Task: estimate the B2GP-PLYP-D3(BJ)//ωB97X-D3(BJ) result for the gas-phase dissociative ionization e⁻ + Hf(EtCp)(NMe2) → Hf(NMe2) + EtCp⁺ + 2 e⁻ (remark: not checked against measurements; a ground state's spin is unsure).
Answer: thermodynamic energy threshold E_thr at 0 K 12.04 eV

Task: estimate the PBE0-D3(BJ)//ωB97X-D3(BJ) result for the gas-phase dissociative ionization e⁻ + Nb(O)Me2 → Nb(O)Me⁺ + CH3 + 2 e⁻ (remark: not checked against measurements).
Answer: thermodynamic energy threshold E_thr at 0 K 10.24 eV

Task: estimate the CCSD(T)//ωB97X-D3(BJ) result for the gas-phase dissociative ionization e⁻ + InH(OMe)2 → In(OMe)2⁺ + H + 2 e⁻ (remark: not checked against measurements).
Answer: thermodynamic energy threshold E_thr at 0 K 10.32 eV

Task: estimate the ωB97M-V//ωB97X-D3(BJ) result for the gas-phase dissociative electron attachment e⁻ + WO2Me → WO2 + CH3⁻ (remark: not checked against measurements; spin-contaminated).
Answer: thermodynamic energy threshold E_thr at 0 K 3.37 eV

Task: estimate the ωB97M-V//ωB97X-D3(BJ) result for the process e⁻ + Sn(SiCl3)Cl3 → SnCl3⁻ + SiCl3 (DEA, gas phase) (remark: not checked against measurements).
Answer: thermodynamic energy threshold E_thr at 0 K -1.46 eV

Task: estimate the B2GP-PLYP-D3(BJ)//ωB97X-D3(BJ) result for the gas-phase dissociative electron attachment e⁻ + Mo(NtBu)H → Mo(NtBu)⁻ + H (remark: not checked against measurements; spin-contaminated).
Answer: thermodynamic energy threshold E_thr at 0 K 2.29 eV

Task: estimate the ωB97M-V//ωB97X-D3(BJ) result for the gas-phase dissociative electron attachment e⁻ + GaCl2(StBu) → GaCl(StBu)⁻ + Cl (remark: not checked against measurements).
Answer: thermodynamic energy threshold E_thr at 0 K 1.60 eV

Task: estimate the r2SCAN-D4//ωB97X-D3(BJ) result for the gas-phase ion-pair formation e⁻ + PbMe2 → PbMe⁺ + CH3⁻ + e⁻ (remark: not checked against measurements).
Answer: thermodynamic energy threshold E_thr at 0 K 8.67 eV

Q: What does r2SCAN-D4//ωB97X-D3(BJ) give for the gas-phase dissociative electron attachment e⁻ + IrCp(CO)(OH2) → Ir(CO)(OH2)⁻ + Cp (remark: not checked against measurements)?
A: The thermodynamic energy threshold E_thr at 0 K is 1.74 eV.

Task: estimate the B2GP-PLYP-D3(BJ)//ωB97X-D3(BJ) result for the gas-phase dissociative electron attachment e⁻ + Si(OH)2 → Si(OH) + OH⁻ (remark: not checked against measurements).
Answer: thermodynamic energy threshold E_thr at 0 K 3.58 eV

Q: What does PBE0-D3(BJ)//ωB97X-D3(BJ) give for the gas-phase dissociative ionization e⁻ + LuOF → LuF⁺ + O + 2 e⁻ (remark: not checked against measurements)?
A: The thermodynamic energy threshold E_thr at 0 K is 12.13 eV.

Q: What does B2GP-PLYP-D3(BJ)//ωB97X-D3(BJ) give for the gas-phase dissociative electron attachment e⁻ + AsCl2(OEt) → AsCl(OEt) + Cl⁻ (remark: not checked against measurements)?
A: The thermodynamic energy threshold E_thr at 0 K is -0.15 eV.

Q: What does r2SCAN-D4//ωB97X-D3(BJ) give for the gas-phase dissociative electron attachment e⁻ + n-C3F7OCH3 → n-C3F7⁻ + OCH3 (parent molecule: heptafluoropropyl methyl ether) (remark: not checked against measurements)?
A: The thermodynamic energy threshold E_thr at 0 K is 2.18 eV.

Task: estimate the B2GP-PLYP-D3(BJ)//ωB97X-D3(BJ) result for the gas-phase DEA reaction PtCl(CO)2 + e⁻ → Pt(CO)2 + Cl⁻ (remark: not checked against measurements).
Answer: thermodynamic energy threshold E_thr at 0 K -1.59 eV

Task: estimate the PBE0-D3(BJ)//ωB97X-D3(BJ) result for the dissociative (e,2e) reaction of gas-phase CHF2 leading to neutral CF2 and the H⁺ ion (remark: not checked against measurements).
Answer: thermodynamic energy threshold E_thr at 0 K 16.54 eV

Task: estimate the ωB97M-V//ωB97X-D3(BJ) result for the polar dissociation of an isolated W(CO)4(OH2) molecule to W(CO)4⁻ and H2O⁺ by electron impact (remark: not checked against measurements).
Answer: thermodynamic energy threshold E_thr at 0 K 11.78 eV

Task: estimate the r2SCAN-D4//ωB97X-D3(BJ) result for the gas-phase dissociative ionization e⁻ + Ti(NCO)(OMe)3 → Ti(NCO)(OMe)2 + OCH3⁺ (rearranged) + 2 e⁻ (remark: not checked against measurements).
Answer: thermodynamic energy threshold E_thr at 0 K 11.56 eV

Q: What does CCSD(T)//ωB97X-D3(BJ) give for the gas-phase dissociative electron attachment e⁻ + SnMe3I → SnMe2I⁻ + CH3 (remark: not checked against measurements)?
A: The thermodynamic energy threshold E_thr at 0 K is 0.42 eV.

Q: What does CCSD(T)//ωB97X-D3(BJ) give for the gas-phase dissociative ionization e⁻ + AlMeCl → AlCl⁺ + CH3 + 2 e⁻ (remark: not checked against measurements)?
A: The thermodynamic energy threshold E_thr at 0 K is 10.66 eV.

Q: What does PBE0-D3(BJ)//ωB97X-D3(BJ) give for the gas-phase DEA reaction InH2I + e⁻ → InHI + H⁻ (remark: not checked against measurements)?
A: The thermodynamic energy threshold E_thr at 0 K is 2.16 eV.

Task: estimate the B2GP-PLYP-D3(BJ)//ωB97X-D3(BJ) result for the gas-phase dissociative ionization e⁻ + Rh(CO)(NH3) → Rh(CO)⁺ + NH3 + 2 e⁻ (remark: not checked against measurements).
Answer: thermodynamic energy threshold E_thr at 0 K 9.41 eV

Task: estimate the B2GP-PLYP-D3(BJ)//ωB97X-D3(BJ) result for the gas-phase dissociative ionization e⁻ + HfCpF3 → HfCpF2⁺ + F + 2 e⁻ (remark: not checked against measurements).
Answer: thermodynamic energy threshold E_thr at 0 K 13.47 eV

Task: estimate the PBE0-D3(BJ)//ωB97X-D3(BJ) result for the gas-phase dissociative electron attachment e⁻ + GaH2(NHMe) → GaH(NHMe)⁻ + H (remark: not checked against measurements).
Answer: thermodynamic energy threshold E_thr at 0 K 2.16 eV

Q: What does r2SCAN-D4//ωB97X-D3(BJ) give for the gas-phase dissociative ionization e⁻ + MoF2 → MoF + F⁺ + 2 e⁻ (remark: not checked against measurements)?
A: The thermodynamic energy threshold E_thr at 0 K is 22.77 eV.